Simulation summary

According to DFT-PBEsol, orthorhombic NiAuSn8 (C222) has a lowest q = 0 optical phonon frequency ν_opt (minus sign if imaginary) of 41.70 cm⁻¹.
According to PET-OMat-S (machine-learned potential), PdTe (Fm-3m) (+1% biaxial strain in the (001) plane) has a lowest q = 0 optical phonon frequency ν_opt (minus sign if imaginary) of 114.6 cm⁻¹.
At the DFT-PBEsol level, hexagonal ZrPdGe (P6_3mc) shows a lowest q = 0 optical phonon frequency ν_opt (minus sign if imaginary) of 105.5 cm⁻¹.
According to MACE-MPA-0 (machine-learned potential), Y5FeAg4 (P4/mmm) has a lowest q = 0 optical phonon frequency ν_opt (minus sign if imaginary) of 37.44 cm⁻¹.
At the DFT (LDA) level, NaBaHgSb (F-43m) shows a lowest q = 0 optical phonon frequency ν_opt (minus sign if imaginary) of 61.47 cm⁻¹.
According to MACE-MPA-0 (machine-learned potential), tetragonal Cd5OSe4 (I-4m2) has a lowest q = 0 optical phonon frequency ν_opt (minus sign if imaginary) of 28.10 cm⁻¹.
According to GAM, trigonal NaAg2TlSe2 (P-3m1) has a lowest q = 0 optical phonon frequency ν_opt (minus sign if imaginary) of 20.56 cm⁻¹.
According to PET-OMat-S (machine-learned potential), orthorhombic UBC (Cmcm) (+0.8% equibiaxial strain in (001)) has a lowest q = 0 optical phonon frequency ν_opt (minus sign if imaginary) of 117.1 cm⁻¹.
According to MACE-MPA-0 (machine-learned potential), tetragonal Mn4Ni5 (I4/mmm) (remark: not the ground state) has a lowest q = 0 optical phonon frequency ν_opt (minus sign if imaginary) of 140.9 cm⁻¹.
At the DFT-PBEsol level, orthorhombic Hf3Ga3Al2 (Pmmm) shows a lowest q = 0 optical phonon frequency ν_opt (minus sign if imaginary) of 88.66 cm⁻¹.
According to MACE-MPA-0+D3(BJ) (machine-learned potential), rhombohedral LuCr2AlO6 (R3) has a lowest q = 0 optical phonon frequency ν_opt (minus sign if imaginary) of 159.1 cm⁻¹.
According to DFT-PBEsol, hexagonal LiVTe2 (P6_3/mmc) has a lowest q = 0 optical phonon frequency ν_opt (minus sign if imaginary) of 36.82 cm⁻¹.
According to DFT-PBEsol, tetragonal CuCd2AlTe4 (I-42m) has a lowest q = 0 optical phonon frequency ν_opt (minus sign if imaginary) of 44.51 cm⁻¹.
At the MACE-MPA-0 (machine-learned potential) level, trigonal LuGeTeO6 (P312) shows a lowest q = 0 optical phonon frequency ν_opt (minus sign if imaginary) of 68.65 cm⁻¹.
According to SevenNet-0 (machine-learned potential), monoclinic Mg4Cu2S5O (C2/m) has a lowest q = 0 optical phonon frequency ν_opt (minus sign if imaginary) of -62.44 cm⁻¹.
At the MACE-MPA-0 (machine-learned potential) level, monoclinic Sn5HgSe6 (C2/m) shows a lowest q = 0 optical phonon frequency ν_opt (minus sign if imaginary) of 27.03 cm⁻¹.
According to DFT-PBEsol, cubic PtRh3Al4 (Im-3m) has a lowest q = 0 optical phonon frequency ν_opt (minus sign if imaginary) of 104.8 cm⁻¹.
At the SevenNet-l3i5+D3(BJ) (machine-learned potential) level, monoclinic C6H9InF3NO (P2_1/c) shows a lowest q = 0 optical phonon frequency ν_opt (minus sign if imaginary) of 29.20 cm⁻¹.
According to DFT-PBEsol, trigonal SrHfTeO6 (P312) has a lowest q = 0 optical phonon frequency ν_opt (minus sign if imaginary) of 89.96 cm⁻¹.
According to DFT-HSE06, tetragonal Hg2Cd5S7 (I-4m2) has a lowest q = 0 optical phonon frequency ν_opt (minus sign if imaginary) of 27.21 cm⁻¹.
At the PET-OMat-S (machine-learned potential) level, orthorhombic AlMo5W3 (Imm2) shows a lowest q = 0 optical phonon frequency ν_opt (minus sign if imaginary) of 113.7 cm⁻¹.
According to SevenNet-l3i5 (machine-learned potential), HfTi2Cr2N5 (R3m) has a lowest q = 0 optical phonon frequency ν_opt (minus sign if imaginary) of 34.58 cm⁻¹.
At the DFT-PBEsol level, tetragonal Ni8Li3ZnGe4 (I4/mmm) shows a lowest q = 0 optical phonon frequency ν_opt (minus sign if imaginary) of 28.26 cm⁻¹.
According to MACE-MPA-0 (machine-learned potential), CoSn2Si2 (C2/m) has a lowest q = 0 optical phonon frequency ν_opt (minus sign if imaginary) of 38.53 cm⁻¹.